| Crystal | Space group | Method | Theoretical bandgap energy [eV] |
|---|---|---|---|
| C5H6N3NaO7 | P21/m | DFT-HSE06 | 3.28 |
| Cr8MgCu3Se16 | R3m | DFT-HSE06 | 0.00 |
| SbF4 | P21/c | DFT-HSE06 | 4.89 |
| Y5MgCo2 | Immm | DFT-r2SCAN | 0.00 |
| InTl2P2S7 | C2/m | r2SCAN+rVV10 | 2.07 |
| Y6NiTe5 | C2/m | DFT-HSE06 | 0.00 |
| C12H11Br2NO4 | P-1 | DFT-HSE06 | 4.26 |
| Sc2YCs3Se6 | C2/m | DFT-HSE06 | 2.32 |
| Ti2Se3 | R-3 | DFT-HSE06 | 0.65 |
| CoSc4 | I41/amd | DFT-r2SCAN | 0.00 |
| Na3Ta3WN8 | R-3m | DFT-HSE06 | 1.91 |
| Al2Rb2Si3O10 | Fdd2 | DFT-HSE06 | 6.52 |
| C28H16Br4N4 | P-1 | DFT-HSE06 | 2.63 |
| C14H19ClO | P21/m | DFT-HSE06 | 4.15 |
| CoKIO6 | P312 | DFT-HSE06 | 3.11 |
| Ti4Ga3Al | Pmmm | DFT-r2SCAN | 0.00 |